DFT results

Crystal & Space group & Case & Functional & Result \\
\hline
ordered Hf0.5Zr0.5O2 & - & freestanding sheet & DFT-PBEsol & unit-cell parameter a 3.228 angstrom; cell length b 5.593 angstrom; average nearest-neighbor distance ⟨d_NN⟩ 2.089 angstrom; thickness t measured between outermost atomic centres 1.920 angstrom; shortest O–X distance (X in the first shell) 2.083 angstrom; distance from oxygen to the furthest atom in its first coordination sphere 2.110 angstrom \\
Sn6CuV2Ti8 & P-31m, no. 162 & - & DFT-PBE & unit-cell parameter a 8.094 angstrom; c lattice constant 5.465 angstrom \\
SnAu2Ag & Pmm2, no. 25 & +2.4% uniaxial strain parallel to [010] & DFT (r2SCAN) & unit-cell parameter a 4.842 angstrom; cell length b 6.035 angstrom; c lattice constant 5.218 angstrom; calculated density 13.52 g/cm3; average nearest-neighbor distance ⟨d_NN⟩ 2.928 angstrom; shortest Ag–X distance (X in the first shell) 2.920 angstrom \\
ordered YSc1.5Ga0.5N3 & P3m1, no. 156 & - & DFT-PBEsol & unit-cell parameter a 3.245 angstrom; c lattice constant 15.66 angstrom; calculated density 5.423 g/cm3; average nearest-neighbor distance ⟨d_NN⟩ 2.261 angstrom \\